Computed values

When NbMo<sub>2</sub>Si<sub>6</sub> in C222, No. 21 is calculated with r2SCAN (remark: without LO-TO splitting), the highest zone-center phonon frequency is 424 cm⁻¹.
When stannite-type silver zinc tin sulfide (+1.5% biaxial strain parallel to (001), zero out-of-plane strain) is calculated with HSE06, the mean distance to the nearest neighbour is 2.451 Å, the shortest distance from Ag to its first shell of neighbours is 2.591 Å and the longest distance from Ag to its first shell of neighbours is 2.591 Å.
When SrMgZnAl<sub>2</sub> in Imm2, No. 44 is calculated with SevenNet-l3i5 (machine-learned potential), the formation energy is -0.23 eV per atom.
We ran GW (G0W0@r2SCAN) on YAl2CNO in R-3m and found that its calculated smallest direct gap is 2.013 eV.